With r2SCAN+U, we obtain for Fe5O6F2 in C2 a ρ of 4.56 g cm⁻³ and a ΔE vs. competing phases of 109 meV per atom.
Calculations on PdSnF6 in I4/m (double counting: following, kelvin: 600) with PBEsol+DMFT at 600 K, paramagnetic yield a DMFT-calculated electronic gap of the paramagnet of 4.6 eV, a largest screened local moment along one axis from paramagnetic DMFT of 1.9 μ_B and a highest DMFT-calculated instantaneous local moment along the quantization axis of 1.90 μ_B.
Calculations on Sc2NiGa8 in P4/mmm with r2SCAN yield an E_form of -0.49 eV per atom.
With r2SCAN, we obtain for dicalcium cuprate in Cmcm an E_form of -2.37 eV per atom.
With r2SCAN+rVV10, we obtain for LuCuS2 in R-3m a ρ of 6.99 g cm⁻³, a ΔE vs. competing phases of 146 meV per atom and a cohesion energy of 5.14 eV per atom.
With r2SCAN+rVV10, we obtain for TiOS in P4/nmm a ρ of 4.54 g cm⁻³ and a cohesion energy of 5.87 eV per atom.
Calculations on GdPtP in P-6m2 with r2SCAN yield an E_form of -1.48 eV per atom.
Calculations on GaNbTe in I4/mmm with r2SCAN yield a net spin moment of 0.04 μB/atom.
With HSE06, we obtain for PbB26O40 in C2 a calculated smallest direct band-gap energy Eg,dir of 5.64 eV, a calculated band gap with SOC of 4.47 eV and a ρ of 2.38 g cm⁻³.
Calculations on Nb3Mo3Re2 in R32 with r2SCAN yield a calculated electronic band gap of 0.00 eV.
Calculations on Zr2TiIn in P4/mmm with PBE yield an E_form of -0.19 eV per atom.
With HSE06, we obtain for CsAg3Se2 in P-3m1 a calculated smallest direct band-gap energy Eg,dir of 3.18 eV and a ρ of 4.71 g cm⁻³.
With r2SCAN, we obtain for Zr4MoBeSi2 in I4/mcm a ρ of 6.21 g cm⁻³, a ΔE vs. competing phases of 126 meV per atom, a cohesion energy of 5.75 eV per atom and a total DOS at the Fermi energy of 0.63 per eV per atom.
Calculations on Ba2Co2O5 in Ama2 with r2SCAN+U yield an E_form of -2.02 eV per atom.
Calculations on V2PtN in P63/mmc with r2SCAN yield an atomic volume of 11.6 Å^3/atom.
Calculations on Cs2NaTlF6 in Fm-3m with HSE06 yield a calculated electronic band gap of 5.70 eV.